DFT results

r2SCAN meta-GGA gives Ti4V2Si3C3 [C2/c] a number of electrons in occupied 2p states per C atom of 3.3 and a mean energy of the filled carbon 2p states measured from the Fermi level of -3.98 eV.

r2SCAN+rVV10 predicts that C16H11BrO [Pc] has a number of electrons in occupied 4p states per Br atom of 5.0 and an occupied Br 4p band center relative to the valence band maximum of -2.70 eV.

r2SCAN meta-GGA predicts that AgAu3Ga [P21/m] has a number of electrons in occupied 4d states per Ag atom of 9.8, a mean energy of the filled silver 4d states measured from the Fermi level of -4.81 eV, a number of electrons in occupied 5d states per Au atom of 9.7, a mean energy of the filled gold 5d states measured from the Fermi level of -4.60 eV, a number of electrons in occupied 4s states per Ga atom of 1.3 and a mean energy of the filled gallium 4s states measured from the Fermi level of -6.69 eV.

r2SCAN meta-GGA gives CoRhGa2 [P4/mmm] a number of electrons in occupied 3d states per Co atom of 8.0, a mean energy of the filled cobalt 3d states measured from the Fermi level of -2.05 eV, a number of electrons in occupied 4d states per Rh atom of 8.4, a mean energy of the filled rhodium 4d states measured from the Fermi level of -3.03 eV, a number of electrons in occupied 4s states per Ga atom of 1.0 and a mean energy of the filled gallium 4s states measured from the Fermi level of -8.03 eV.

r2SCAN meta-GGA predicts that LaCu6Ga6 [Immm] has a number of electrons in occupied 5d states per La atom of 2.7, a mean energy of the filled lanthanum 5d states measured from the Fermi level of -2.78 eV, a number of electrons in occupied 4f states per La atom of 0.2, a mean energy of the filled lanthanum 4f states measured from the Fermi level of -2.21 eV, a number of electrons in occupied 3d states per Cu atom of 9.7 and a mean energy of the filled copper 3d states measured from the Fermi level of -3.44 eV.

r2SCAN meta-GGA predicts that Ag2Pd(SO4)2 [P-1] has a number of electrons in occupied 2p states per O atom of 4.9 and an occupied O 2p band center relative to the valence band maximum of -4.42 eV.

r2SCAN+rVV10 predicts that C12H8Cl6O2 [P-1] has a number of electrons in occupied 2p states per C atom of 2.6, an occupied C 2p band center relative to the valence band maximum of -5.10 eV, a number of electrons in occupied 1s states per H atom of 0.7, an occupied H 1s band center relative to the valence band maximum of -5.23 eV, a number of electrons in occupied 2p states per O atom of 4.4 and an occupied O 2p band center relative to the valence band maximum of -3.50 eV.

r2SCAN meta-GGA gives Sc2Pt4GaAl [Amm2] a number of electrons in occupied 4p states per Ga atom of 2.3, a mean energy of the filled gallium 4p states measured from the Fermi level of -3.81 eV, a number of electrons in occupied 3p states per Al atom of 2.2 and a mean energy of the filled aluminum 3p states measured from the Fermi level of -3.89 eV.

r2SCAN meta-GGA predicts that Li12Mg3Si4 [I-43d] has a number of electrons in occupied 3p states per Si atom of 4.3 and a mean energy of the filled silicon 3p states measured from the Fermi level of -2.28 eV.

r2SCAN meta-GGA predicts that SrRhIrAs2 [I-4m2] has a number of electrons in occupied 4d states per Rh atom of 8.2, a mean energy of the filled rhodium 4d states measured from the Fermi level of -3.40 eV, a number of electrons in occupied 5d states per Ir atom of 7.9, a mean energy of the filled iridium 5d states measured from the Fermi level of -3.66 eV, a number of electrons in occupied 4s states per As atom of 1.7 and a mean energy of the filled arsenic 4s states measured from the Fermi level of -12.20 eV.

r2SCAN meta-GGA gives CuPdPtS4 [Imma] a number of electrons in occupied 3d states per Cu atom of 9.6, a mean energy of the filled copper 3d states measured from the Fermi level of -2.67 eV, a number of electrons in occupied 4d states per Pd atom of 8.7, a mean energy of the filled palladium 4d states measured from the Fermi level of -3.91 eV, a number of electrons in occupied 5d states per Pt atom of 8.2 and a mean energy of the filled platinum 5d states measured from the Fermi level of -4.85 eV.

r2SCAN meta-GGA predicts that ordered Ni3Sn0.75Ge0.25 [P4/mmm] has a number of electrons in occupied 3d states per Ni atom of 8.9, a mean energy of the filled nickel 3d states measured from the Fermi level of -1.83 eV, a number of electrons in occupied 5s states per Sn atom of 1.5, a mean energy of the filled tin 5s states measured from the Fermi level of -8.55 eV, a number of electrons in occupied 5p states per Sn atom of 2.9 and a mean energy of the filled tin 5p states measured from the Fermi level of -4.60 eV.

r2SCAN+rVV10 gives Sc6BiSb2Te3 [C2/m] a number of electrons in occupied 5s states per Sb atom of 1.6, a mean energy of the filled antimony 5s states measured from the Fermi level of -10.13 eV, a number of electrons in occupied 5p states per Sb atom of 4.0, a mean energy of the filled antimony 5p states measured from the Fermi level of -3.22 eV, a number of electrons in occupied 5s states per Te atom of 1.7 and a mean energy of the filled tellurium 5s states measured from the Fermi level of -12.75 eV.

r2SCAN meta-GGA gives HfTa2N [P4/nmm] a number of electrons in occupied 5d states per Hf atom of 2.6, a mean energy of the filled hafnium 5d states measured from the Fermi level of -3.71 eV, a number of electrons in occupied 5d states per Ta atom of 3.9, a mean energy of the filled tantalum 5d states measured from the Fermi level of -1.98 eV, a number of electrons in occupied 2p states per N atom of 4.1 and a mean energy of the filled nitrogen 2p states measured from the Fermi level of -5.77 eV.

r2SCAN meta-GGA predicts that SrScPt2Ga [I-4m2] has a number of electrons in occupied 4p states per Ga atom of 2.4 and a mean energy of the filled gallium 4p states measured from the Fermi level of -3.12 eV.

r2SCAN+rVV10 predicts that AgTe2Cl [P21/c] has a number of electrons in occupied 3p states per Cl atom of 5.6 and an occupied Cl 3p band center relative to the valence band maximum of -2.79 eV.

r2SCAN+rVV10 gives elpasolite cesium lithium lanthanum chloride a number of electrons in occupied 5p states per Cs atom of 6.0, an occupied Cs 5p band center relative to the valence band maximum of -5.88 eV, a number of electrons in occupied 5d states per La atom of 1.6, a number of electrons in occupied 4f states per La atom of 0.2, an occupied La 4f band center relative to the valence band maximum of -0.63 eV and a number of electrons in occupied 3p states per Cl atom of 5.6.

r2SCAN+rVV10 predicts that MnNbTe5 [P2_1/m] has a number of electrons in occupied 5p states per Te atom of 4.2 and a mean energy of the filled tellurium 5p states measured from the Fermi level of -3.26 eV.

r2SCAN+rVV10 predicts that La6Si2PBr3 [C2/m] has a number of electrons in occupied 5d states per La atom of 2.1, a mean energy of the filled lanthanum 5d states measured from the Fermi level of -2.33 eV, a number of electrons in occupied 4f states per La atom of 0.1, a mean energy of the filled lanthanum 4f states measured from the Fermi level of -2.02 eV, a number of electrons in occupied 3p states per Si atom of 2.9 and a mean energy of the filled silicon 3p states measured from the Fermi level of -1.60 eV.

r2SCAN meta-GGA predicts that Sr3CaAu6Sn4 [R-3m] has a number of electrons in occupied 5d states per Au atom of 9.8, a mean energy of the filled gold 5d states measured from the Fermi level of -4.52 eV, a number of electrons in occupied 5s states per Sn atom of 1.7, a mean energy of the filled tin 5s states measured from the Fermi level of -7.25 eV, a number of electrons in occupied 5p states per Sn atom of 3.4 and a mean energy of the filled tin 5p states measured from the Fermi level of -2.49 eV.

r2SCAN+U predicts that LaMn3Rh4O12 [Im-3] has a number of electrons in occupied 4d states per Rh atom of 7.2, an occupied Rh 4d band center relative to the valence band maximum of -2.82 eV, a number of electrons in occupied 2p states per O atom of 4.9 and an occupied O 2p band center relative to the valence band maximum of -4.51 eV.

r2SCAN+rVV10 predicts that C12H9N5PtS2 [P-1] has a number of electrons in occupied 1s states per H atom of 0.6, an occupied H 1s band center relative to the valence band maximum of -6.45 eV, a number of electrons in occupied 3p states per S atom of 4.2 and an occupied S 3p band center relative to the valence band maximum of -3.23 eV.

r2SCAN meta-GGA gives cotunnite-type lead difluoride a number of electrons in occupied 6s states per Pb atom of 1.9, an occupied Pb 6s band center relative to the valence band maximum of -4.45 eV, a number of electrons in occupied 6p states per Pb atom of 0.7, an occupied Pb 6p band center relative to the valence band maximum of -3.37 eV, a number of electrons in occupied 2p states per F atom of 5.6 and an occupied F 2p band center relative to the valence band maximum of -2.64 eV.

r2SCAN meta-GGA predicts that SrPtGeO6 [P-31c] has a number of electrons in occupied 5d states per Pt atom of 7.1, an occupied Pt 5d band center relative to the valence band maximum of -4.89 eV, a number of electrons in occupied 4s states per Ge atom of 0.6, an occupied Ge 4s band center relative to the valence band maximum of -7.37 eV, a number of electrons in occupied 4p states per Ge atom of 0.9 and an occupied Ge 4p band center relative to the valence band maximum of -4.78 eV.

r2SCAN meta-GGA gives CeV2O6(IO3) [Pbcm] a number of electrons in occupied 5d states per Ce atom of 1.1, an occupied Ce 5d band center relative to the valence band maximum of -5.53 eV, a number of electrons in occupied 4f states per Ce atom of 1.1, an occupied Ce 4f band center relative to the valence band maximum of -0.52 eV, a number of electrons in occupied 3d states per V atom of 2.9 and an occupied V 3d band center relative to the valence band maximum of -5.73 eV.

r2SCAN meta-GGA gives BaAgSF [P4/nmm] a number of electrons in occupied 2p states per F atom of 5.7 and an occupied F 2p band center relative to the valence band maximum of -4.69 eV.

r2SCAN meta-GGA gives Mg2Pd5ZnSi2 [P4/mbm] a number of electrons in occupied 4d states per Pd atom of 9.4, a mean energy of the filled palladium 4d states measured from the Fermi level of -3.77 eV, a number of electrons in occupied 3d states per Zn atom of 10, a mean energy of the filled zinc 3d states measured from the Fermi level of -7.43 eV, a number of electrons in occupied 3p states per Si atom of 3.1 and a mean energy of the filled silicon 3p states measured from the Fermi level of -4.46 eV.

r2SCAN meta-GGA predicts that ScZr2Mn9 [C2] has a number of electrons in occupied 3d states per Sc atom of 1.9, a mean energy of the filled scandium 3d states measured from the Fermi level of -1.66 eV, a number of electrons in occupied 4d states per Zr atom of 3.3, a mean energy of the filled zirconium 4d states measured from the Fermi level of -1.74 eV, a number of electrons in occupied 3d states per Mn atom of 5.6 and a mean energy of the filled manganese 3d states measured from the Fermi level of -3.13 eV.

r2SCAN+U predicts that AgCoF5 [C2/c] has a number of electrons in occupied 4d states per Ag atom of 9.3, an occupied Ag 4d band center relative to the valence band maximum of -2.26 eV, a number of electrons in occupied 3d states per Co atom of 6.6, an occupied Co 3d band center relative to the valence band maximum of -5.03 eV, a number of electrons in occupied 2p states per F atom of 5.7 and an occupied F 2p band center relative to the valence band maximum of -3.17 eV.

r2SCAN+rVV10 predicts that RbGdCuS3 [Cmcm] has a number of electrons in occupied 4p states per Rb atom of 6.0, a mean energy of the filled rubidium 4p states measured from the Fermi level of -10.34 eV, a number of electrons in occupied 5d states per Gd atom of 1.9, a number of electrons in occupied 4f states per Gd atom of 7.1, a mean energy of the filled gadolinium 4f states measured from the Fermi level of -4.07 eV and a number of electrons in occupied 3d states per Cu atom of 9.5.

r2SCAN meta-GGA predicts that MoCrCoIr [Pmmm] has a number of electrons in occupied 4d states per Mo atom of 5.3, a mean energy of the filled molybdenum 4d states measured from the Fermi level of -2.92 eV, a number of electrons in occupied 3d states per Cr atom of 5.0, a mean energy of the filled chromium 3d states measured from the Fermi level of -2.07 eV, a number of electrons in occupied 3d states per Co atom of 7.7 and a mean energy of the filled cobalt 3d states measured from the Fermi level of -2.21 eV.

r2SCAN meta-GGA predicts that ScNb2Ga2 [P4/mbm] has a number of electrons in occupied 4p states per Ga atom of 2.3 and a mean energy of the filled gallium 4p states measured from the Fermi level of -2.44 eV.